r²SCAN run on tetragonal ScRu₄Sn₆ (I-42m) finished: absolute value of the nuclear quadrupole coupling constant of ruthenium = 71.3 MHz, highest ν_NQR(Ru) = 20.8 MHz
r²SCAN run on orthorhombic MgNi₅As₂ (Immm) finished: absolute value of the nuclear quadrupole coupling constant of arsenic = 49.6 MHz, highest ν_NQR(As) = 28.3 MHz
r2SCAN+rVV10 run on tetragonal Rb₂HfBr₂F₄ (I4/mmm) finished: absolute value of the nuclear quadrupole coupling constant of hafnium = 3841 MHz, highest ν_NQR(Hf) = 823 MHz, Vzz(Br) = 12.4 ×10²¹ V/m², asymmetry parameter η of the Br EFG tensor = 0.00, absolute value of the nuclear quadrupole coupling constant of bromine = 92.3 MHz, highest ν_NQR(Br) = 46.2 MHz
r²SCAN run on tetragonal HfTiNbPd (P4mm) finished: absolute value of the nuclear quadrupole coupling constant of titanium = 9.83 MHz, highest ν_NQR(Ti) = 2.11 MHz, Vzz(Nb) = 9.19 ×10²¹ V/m², asymmetry parameter η of the Nb EFG tensor = 0.00, absolute value of the nuclear quadrupole coupling constant of niobium = 71.1 MHz, highest ν_NQR(Nb) = 11.9 MHz
r²SCAN run on BaPdPtAl (R3m) finished: absolute value of the nuclear quadrupole coupling constant of palladium = 111 MHz, highest ν_NQR(Pd) = 33.4 MHz, Vzz(Al) = 3.48 ×10²¹ V/m², asymmetry parameter η of the Al EFG tensor = 0.00, absolute value of the nuclear quadrupole coupling constant of aluminum = 12.3 MHz, highest ν_NQR(Al) = 3.70 MHz
r²SCAN run on BaLaIn (P4/nmm) finished: absolute value of the nuclear quadrupole coupling constant of lanthanum = 19.8 MHz, highest ν_NQR(La) = 4.24 MHz, Vzz(In) = 6.26 ×10²¹ V/m², asymmetry parameter η of the In EFG tensor = 0.00, absolute value of the nuclear quadrupole coupling constant of indium = 117 MHz, highest ν_NQR(In) = 19.5 MHz
r²SCAN run on tetragonal Ba₂Pd₄Sn₃Sb (P-4m2) finished: absolute value of the nuclear quadrupole coupling constant of antimony = 264 MHz, highest ν_NQR(Sb) = 79.3 MHz
r2SCAN+rVV10 run on Hg3ZrS2Cl6 (P21/c) finished: absolute value of the nuclear quadrupole coupling constant of sulfur = 14.5 MHz, highest ν_NQR(S) = 7.26 MHz
r²SCAN run on SrZn2Al4 (Cmmm) finished: absolute value of the nuclear quadrupole coupling constant of zinc = 3.23 MHz, highest ν_NQR(Zn) = 0.909 MHz
r2SCAN+rVV10 run on Na2ZrSn3Se6 (C2/m) finished: absolute value of the nuclear quadrupole coupling constant of zirconium = 21.8 MHz, highest ν_NQR(Zr) = 6.52 MHz
r2SCAN+rVV10 run on tetragonal Cu₂InGeTe₄ (I-42m) finished: absolute value of the nuclear quadrupole coupling constant of indium = 35.5 MHz, highest ν_NQR(In) = 5.92 MHz, Vzz(Ge) = -0.39 ×10²¹ V/m², asymmetry parameter η of the Ge EFG tensor = 0.00, absolute value of the nuclear quadrupole coupling constant of germanium = 1.84 MHz, highest ν_NQR(Ge) = 0.306 MHz
r2SCAN+rVV10 run on trigonal LiCaSbCl₆ (P-31c) finished: absolute value of the nuclear quadrupole coupling constant of calcium = 0.473 MHz, highest ν_NQR(Ca) = 0.101 MHz, Vzz(Sb) = -0.41 ×10²¹ V/m², asymmetry parameter η of the Sb EFG tensor = 0.00, absolute value of the nuclear quadrupole coupling constant of antimony = 5.37 MHz, highest ν_NQR(Sb) = 1.61 MHz
r²SCAN run on trigonal Mn₂PtSb₆ (P-31m) finished: absolute value of the nuclear quadrupole coupling constant of antimony = 240 MHz, highest ν_NQR(Sb) = 65.9 MHz
r2SCAN+U run on monoclinic NaHf₂VF₁₁ (C2/m) finished: absolute value of the nuclear quadrupole coupling constant of hafnium = 1351 MHz, highest ν_NQR(Hf) = 268 MHz, Vzz(V) = 0.42 ×10²¹ V/m², asymmetry parameter η of the V EFG tensor = 0.20, absolute value of the nuclear quadrupole coupling constant of vanadium = 0.530 MHz, highest ν_NQR(V) = 0.113 MHz
r²SCAN run on Zr2Ru5AlSi2 (P4/mbm) finished: absolute value of the nuclear quadrupole coupling constant of aluminum = 3.41 MHz, highest ν_NQR(Al) = 1.02 MHz, Vzz(Si) = 0.63 ×10²¹ V/m², asymmetry parameter η of the Si EFG tensor = 0.04
r2SCAN+rVV10 run on orthorhombic Ba₂TaAs₃ (Cmcm) finished: absolute value of the nuclear quadrupole coupling constant of tantalum = 978 MHz, highest ν_NQR(Ta) = 190 MHz
r²SCAN run on tetragonal ordered In₀.₅Ga₀.₅N (I-42d) finished: absolute value of the nuclear quadrupole coupling constant of gallium = 5.21 MHz, highest ν_NQR(Ga) = 2.60 MHz, Vzz(N) = -0.31 ×10²¹ V/m², asymmetry parameter η of the N EFG tensor = 0.65, absolute value of the nuclear quadrupole coupling constant of nitrogen = 0.154 MHz, highest ν_NQR(N) = 0.140 MHz
r²SCAN run on orthorhombic ZrPdAl₂ (Pnma) finished: absolute value of the nuclear quadrupole coupling constant of palladium = 35.5 MHz, highest ν_NQR(Pd) = 10.5 MHz
r²SCAN run on CaRu2GeSi (I4mm) finished: absolute value of the nuclear quadrupole coupling constant of ruthenium = 92.7 MHz, highest ν_NQR(Ru) = 27.5 MHz, Vzz(Ge) = 5.29 ×10²¹ V/m², asymmetry parameter η of the Ge EFG tensor = 0.00, absolute value of the nuclear quadrupole coupling constant of germanium = 25.1 MHz, highest ν_NQR(Ge) = 4.18 MHz
r²SCAN run on Pd2ZnAl4 (P4/mmm) finished: absolute value of the nuclear quadrupole coupling constant of aluminum = 4.23 MHz, highest ν_NQR(Al) = 1.13 MHz
r2SCAN+rVV10 run on SrCaLa2S4 (P2/m) finished: absolute value of the nuclear quadrupole coupling constant of calcium = 0.167 MHz, highest ν_NQR(Ca) = 0.036 MHz
r2SCAN+rVV10 run on monoclinic CsNaAgI₃ (P2₁/m) finished: absolute value of the nuclear quadrupole coupling constant of sodium = 0.353 MHz, highest ν_NQR(Na) = 0.188 MHz, Vzz(Ag) = -1.90 ×10²¹ V/m², asymmetry parameter η of the Ag EFG tensor = 0.77
r2SCAN+rVV10 run on orthorhombic Cs₂RbYCl₆ (Pmmn) finished: absolute value of the nuclear quadrupole coupling constant of rubidium = 9.06 MHz, highest ν_NQR(Rb) = 5.09 MHz, Vzz(Y) = -0.27 ×10²¹ V/m², asymmetry parameter η of the Y EFG tensor = 0.68
r²SCAN run on Sr2ZnIn4Ga3 (P-4m2) finished: absolute value of the nuclear quadrupole coupling constant of zinc = 12.8 MHz, highest ν_NQR(Zn) = 3.83 MHz
r²SCAN run on tetragonal Ca₂Pt₄CuGa₃ (P-4m2) finished: absolute value of the nuclear quadrupole coupling constant of copper = 1.89 MHz, highest ν_NQR(Cu) = 0.945 MHz
r2SCAN+U run on monoclinic Ca₂MnZrO₆ (P2₁/c) finished: absolute value of the nuclear quadrupole coupling constant of manganese = 2.46 MHz, highest ν_NQR(Mn) = 0.655 MHz, Vzz(Zr) = -1.28 ×10²¹ V/m², asymmetry parameter η of the Zr EFG tensor = 0.84, absolute value of the nuclear quadrupole coupling constant of zirconium = 5.45 MHz, highest ν_NQR(Zr) = 1.48 MHz
r²SCAN run on tetragonal SrMo₂Ge₂C (P4/mmm) finished: absolute value of the nuclear quadrupole coupling constant of molybdenum = 9.24 MHz, highest ν_NQR(Mo) = 2.58 MHz, Vzz(Ge) = 3.92 ×10²¹ V/m², asymmetry parameter η of the Ge EFG tensor = 0.00, absolute value of the nuclear quadrupole coupling constant of germanium = 18.6 MHz, highest ν_NQR(Ge) = 3.09 MHz
r²SCAN run on CaNiPdSi2 (I-4m2) finished: absolute value of the nuclear quadrupole coupling constant of nickel = 2.39 MHz, highest ν_NQR(Ni) = 1.20 MHz, Vzz(Pd) = 1.34 ×10²¹ V/m², asymmetry parameter η of the Pd EFG tensor = 0.00, absolute value of the nuclear quadrupole coupling constant of palladium = 21.5 MHz, highest ν_NQR(Pd) = 6.44 MHz
r²SCAN run on Y3Rh2PdSn3 (P-62m) finished: absolute value of the nuclear quadrupole coupling constant of palladium = 104 MHz, highest ν_NQR(Pd) = 31.2 MHz, Vzz(Sn) = -13.8 ×10²¹ V/m², asymmetry parameter η of the Sn EFG tensor = 0.19
r²SCAN run on Sc3Co2IrSn3 (P-62m) finished: absolute value of the nuclear quadrupole coupling constant of cobalt = 51.7 MHz, highest ν_NQR(Co) = 10.4 MHz, Vzz(Sn) = 12.8 ×10²¹ V/m², asymmetry parameter η of the Sn EFG tensor = 0.47
r2SCAN+rVV10 run on rhombohedral Cs₃KCdCl₆ (R-3c) finished: absolute value of the nuclear quadrupole coupling constant of chlorine = 12.5 MHz, highest ν_NQR(Cl) = 6.27 MHz
r2SCAN+rVV10 run on trigonal KMgIrCl₆ (P-31c) finished: absolute value of the nuclear quadrupole coupling constant of magnesium = 1.61 MHz, highest ν_NQR(Mg) = 0.484 MHz, Vzz(Cl) = 17.8 ×10²¹ V/m², asymmetry parameter η of the Cl EFG tensor = 0.50, absolute value of the nuclear quadrupole coupling constant of chlorine = 35.1 MHz, highest ν_NQR(Cl) = 18.3 MHz